Computed values

Cu3Ag7 (C2/m, monoclinic) (at a pressure of 8 GPa) was studied in r2SCAN, where its DOS near EF (about ±0.2 eV) equals 0.246 states/eV per atom.
PtCoFe2La2B4 (C222, orthorhombic) (-1.5% [001] uniaxial strain) was studied in PET-MAD-S 1.6 (machine-learned potential), where its strain energy Es equals 2.202 meV atom⁻¹ and its uniaxial stress σ (positive in tension) equals -3.403 GPa.
SnMg8Si3O16 (Pm, monoclinic) was studied in DD-r2SCANH, where its E_onset (α = 10 μm⁻¹) equals 7.584 eV, its R(589 nm) equals 5.059 %, its real part of the complex refractive index at 589 nm equals 1.580, its k at 589 nm equals 0.000, its real part of the complex refractive index at 193 nm equals 1.715 and its k at 193 nm equals 0.000.
Within rev-vdW-DF2, ZrCu2Te3 (P21/m, monoclinic) is found to have a DOS near EF (about ±0.4 eV) of 0.176 states/eV per atom.
Ni2PdPtFe2 (P4/mmm, tetragonal) was studied in rev-vdW-DF2, where its DOS near EF (about ±0.2 eV) equals 1.157 states/eV per atom, its DOS spin polarization near EF equals -61.49 % and its maximum local spin moment equals 2.777 μ_B.
Sc3Fe2Cu6Ni (R-3m) was studied in PET-OMat-S (machine-learned potential), where its GH equals 42.47 GPa, its modulus of elasticity (Hill average) equals 113.5 GPa, its elastic stiffness coefficient c11 equals 170.0 GPa, its elastic stiffness coefficient c12 equals 97.78 GPa, its elastic stiffness coefficient c13 equals 76.77 GPa and its elastic stiffness coefficient c33 equals 199.9 GPa.
Within rSCAN, ordered Si0.125Ge0.875 (P-4m2, tetragonal) (at a pressure of 3 GPa) (remark: doubtful) is found to have an average electron effective mass of 0.26 m_e.
Within r2SCAN, Ti4CN3 (Cmmm, orthorhombic) (+1.6% strain along the [010] axis, no transverse cell relaxation) is found to have a mean nearest-neighbour distance of 2.129 Å, a shortest center-to-vertex distance in the Ti coordination polyhedron of 2.123 Å and a longest Ti bond length in the first coordination shell of 2.202 Å.